Computed values

SiH2 on O-precovered Ir(111) (quarter monolayer, fcc hollows, 2×2 periodicity), associative (non-dissociative) adsorption at 0.98 nm⁻²; r2SCAN+rVV10 (remark: at best metastable, as a reacted form is lower in r2SCAN+rVV10; a bond of the surface opens); E_def(surface) 1.31 eV; adsorbate distortion energy 0.24 eV; adsorbate-slab interaction energy, excluding deformation energies -6.23 eV; non-local van der Waals contribution to the adsorption energy -0.25 eV; ΔZPE_ads 0.19 eV; largest harmonic wavenumber of the adsorbed species 2194 1/cm
corundum (aluminium oxide), Si dopant on an Al site, charge 0, spin 1/2, about C3 symmetry, nucleus: O with 1 Si at 1.73 Å and 3 Al at 1.88 to 2.10 Å, 1.73 Å from the atom with the most spin, mean of 3 alike; PBEsol on HSE06 geometries (remark: this charge is never the stable one); Fermi contact hyperfine coupling a_iso of ¹⁷O -104 MHz; electron–nuclear dipolar coupling constant T for ¹⁷O (A∥ = A_iso + 2T) -6.92 MHz; N↑ − N↓ in the atom's Voronoi cell 0.050 electrons
low quartz (silicon dioxide), F dopant on an O site, charge +1, atom: O with 2 Si at 1.58 to 1.64 Å, 2.6 Å from the defect; r2SCAN meta-GGA; ground-state Bader charge of O -1.60 e; O Bader charge variation ΔQ with respect to the perfect lattice 0.02 e
*COOH → *CO2 + *H on TaSi2(10-12) (Si-terminated); rev-vdW-DF2; TS O···H distance (bond cleavage) 1.45 Å; ν_imag of the transition state (magnitude, slab frozen) 1126 1/cm; net QTAIM charge on the adsorbate in the transition state -1.40 e; E_ZPE(TS) − E_ZPE(IS) -0.19 eV
the reaction CHCCHCHC* → CCHCHC* + CH* on Ni(111); harmonic transition-state theory on optB88-vdW//rev-vdW-DF2 (remark: the same calculation in rev-vdW-DF2 missed its lab check on barriers); log10 of the rate constant of the forward reaction in s⁻¹ at 200 °C 0.7; log10 of the rate constant of the forward reaction in s⁻¹ at 300 °C 2.8; log10 of the rate constant of the forward reaction in s⁻¹ at 400 °C 4.3; log10 of the reverse rate coefficient in s⁻¹ per surface site at 300 °C, for unit coverages of the reacting species 6.4
S-site Mo in free-standing 2H-WS2 single layer; rev-vdW-DF2; stable charge state at midgap Fermi level 0.00 e
H-Si(100) surface (2×1, 1 H on each dimer atom), etch step (*Si)2(*SiH)Si(NH2) + HF(g) → (*Si)2SiF(NH2) + *SiH2 (HF breaking the Si-Si dimer bond), 1.18 nm² surface cell; RPBE//r2SCAN+rVV10 (remark: not checked against measurements); energy change on adsorption of the intact reactant (negative if bound) -0.28 eV; reaction energy from separated reactants to product -0.86 eV
diffusion of the Mo vacancy along the coincidence interface of tetragonal MoSi2(110) with β-Si3N4(0001), 3:1 heterointerface supercell, azimuthal angle 29.9°, misfit strain of 3.1% and 2.8% accommodated in Si3N4; DFT (PBEsol) (remark: the same calculation in r2SCAN missed its lab check; an idealized interface); ΔE_seg (reference: same defect in bulk MoSi2, negative = segregation favored) -1.67 eV
dissociation step SiF(a) → F(a) + Si(a) on Ni2Si(100) (δ phase, Ni termination, b < a < c); harmonic transition-state theory on r2SCAN+rVV10//rev-vdW-DF2 (remark: the same calculation in rev-vdW-DF2 missed its lab check on barriers; the surface itself rearranges); log10 of the reverse rate coefficient in s⁻¹ per surface site at 300 °C, for unit coverages of the reacting species 8.2
BaTiO3 perovskite with 2 Ga on Ti sites and 1 oxygen vacancy per 8 f.u., most stable configuration found, fully relaxed, P4mm symmetry, pseudocubic a ≤ b ≤ c; PBEsol on r2SCAN+rVV10 geometries (remark: this method missed its lab check); electronic contribution to the permittivity along a 5.86; electronic dielectric constant ε∞ along b 5.86; high-frequency relative permittivity parallel to the c axis 5.23
titanium trialuminide in No. 139, Ti_Al–Al_i complex, most stable configuration found, D0_22 phase; r2SCAN meta-GGA; relaxation volume in a 108-site supercell 26.1 Å³
OH* on Si-terminated NiSi2(111); rev-vdW-DF2 (remark: this method missed its lab check); reaction energy of formation from gaseous H2O and gaseous H2 -1.14 eV
an isolated pair of neutral Co and Cd atoms, lowest electronic state found, spin-unrestricted; scalar-relativistic MP2 (remark: less sure, as one determinant describes the pair poorly; unlike r2SCAN's); N↑ − N↓ at 1.4 Å separation 3
amorphous InGaZnO4, O atom (bonded to 1 In, 1 Ga and 2 Zn; 3.28 Å from the defect) at interstitial H (charge -1; as H on metal; nearest metals Zn at 1.7 Å, Ga at 1.9 Å, In at 3.0 Å, In at 3.3 Å and Zn at 3.4 Å); LAK on r2SCAN geometries (remark: such values missed their lab check; a learned potential made the glass; usually not the lowest form at this charge); ¹⁷O QCC (C_Q) 2.67 MHz
amorphous In-Ga-Zn oxide (In:Ga:Zn = 1:1:4), Zn atom (neighbours O at 1.91, 1.98, 2.29 and 2.30 Å; H at 1.78 Å; nearest metal Ga at 2.87 Å; 1.78 Å from the defect) at an O vacancy holding one H (charge 0; as H on metal; the missing O was bonded to 1 Ga and 2 Zn; nearest metals Ga at 1.8 Å, Zn at 1.9 Å, Zn at 2.1 Å, Zn at 3.2 Å and Zn at 3.2 Å); HSE06 on r2SCAN geometries (remark: not checked against measurements; a learned potential made the glass; the isotropic part lacks core polarization; this form is never the stable one in HSE06); ⁶⁷Zn isotropic hyperfine parameter A_iso 15.2 MHz; ⁶⁷Zn hyperfine principal value (smallest in magnitude) 13.1 MHz; principal ⁶⁷Zn hyperfine coupling constant of intermediate magnitude 14.1 MHz; principal ⁶⁷Zn HFCC (largest in magnitude) 18.4 MHz
orthorhombic (Pca2_1) Hf0.5Zr0.5O2(111) ferroelectric capacitor with Ru(0001) electrodes at zero bias, 6 cation planes thick, ordered alloy, hcp Ru strained to fit the film, abrupt single-domain model, polarization counted from cubic fluorite, with Ta in place of all the outermost cations and 1/2 O added for each outermost cation at its top interface, polarized toward the top interface, planes counted from the interface that the polarization points away from; r2SCAN+rVV10 (remark: not checked against measurements; the film became distorted at an interface); layer-projected DOS at the Fermi energy, cation layer 1 0.081 per eV per cation; layer-projected DOS at the Fermi energy, cation layer 2 0.0048 per eV per cation; layer-projected DOS at the Fermi energy, cation layer 3 0.00028 per eV per cation; layer-projected DOS at the Fermi energy, cation layer 4 0.00026 per eV per cation; layer-projected DOS at the Fermi energy, cation layer 5 0.0047 per eV per cation; layer-projected DOS at the Fermi energy, cation layer 6 0.14 per eV per cation
gas-phase dissociative ionization e⁻ + RhCp(C2Me2) → Rh(C2Me2) + Cp⁺ + 2 e⁻, C2Me2: 2-butyne; B2GP-PLYP-D3(BJ)//ωB97X-D3(BJ) (remark: not checked against measurements); thermodynamic threshold energy at 0 K 12.29 eV
MoO2Cl2 on the Si-terminated tetragonal MoSi2(112) surface at an initial O coverage of 12.1 atoms/nm², surface cell area 1.24 nm²; RPBE//rev-vdW-DF2 (remark: the same calculation in rev-vdW-DF2 missed its lab check on clean surfaces; the surface itself rearranges; an adsorbed state may be short-lived; it may split as it lands; the layer has a lower arrangement that the search missed; may include a further rebuilding of the surface); energy of adsorption (negative = exothermic) -0.40 eV
HfO2 on InP(001) with In termination, Hf atom (bonded to 5 O at 1.96 to 2.11 Å; 2.0 Å into the amorphous HfO2 from the interface) in a stack; HSE06 hybrid DFT (remark: one small model of the interface); IAO atomic charge of hafnium in the electronic ground state 1.58 e
ZnEt2 adsorbed on Ge(100)-(2×1), with one H on each dimer atom, coverage 0.78 per nm², reacted: split into ZnC2H5 (on Ge) and C2H5 (on Ge), 1 Zn-C bond opened; r2SCAN+rVV10 (remark: not checked against measurements; other products may be lower); reactive adsorption energy from the gas (negative if exothermic) -0.81 eV
parallel bilayer of GaS on H-MoTe2 in AbA AbbA stacking, stacking sequence read from the bottom up, capital letters denote anions, lattice-matched by strain; r2SCAN+rVV10 (remark: not checked against measurements); energy relative to AbA BccB stacking 71.52 meV per unit cell; van der Waals gap (distance between facing atomic planes) 4.042 Å; electrostatic potential jump from the vacuum below to the vacuum above 22.8 mV
SiHSiH* → 2 SiH* on Ru(10-11); harmonic transition-state theory on RPBE//rev-vdW-DF2 (remark: an adsorbate has partly split); log10 of the rate constant of the forward reaction in s⁻¹ at 200 °C 5.0; log10 of the rate constant of the forward reaction in s⁻¹ at 300 °C 6.4; log10 of the rate constant of the forward reaction in s⁻¹ at 400 °C 7.3
bare W(110) surface, tricarbonyl(cycloheptatriene)molybdenum adsorbed on a full inhibitor layer of 3-hexyne (bound by hexyne → C6H9* + ½ H2; 3.4 per nm²), surface cell area 1.48 nm², p = 10 Pa; transition-state theory on optB88-vdW//r2SCAN+rVV10 (remark: not checked against measurements; with estimated vibrations); log10 of the equilibrium fractional coverage by the intact molecule at 250 °C, ignoring reactions -7.7
aluminum at a Σ13 (431)[-111] symmetrical tilt grain boundary in body-centered cubic molybdenum, solute in place of Mo, solute density per area 3.95 nm⁻²; PBEsol + Landauer transport (remark: the same calculation in r2SCAN missed its lab check on pure metals' clean boundaries; may not be converged); solute-induced increase in specific grain boundary resistance 0.269 fΩ m²; resistance-area product 1.04 fΩ m²; average probability of electron reflection 56.0 %; Landauer G/A 0.5387 ×10¹⁵ S/m²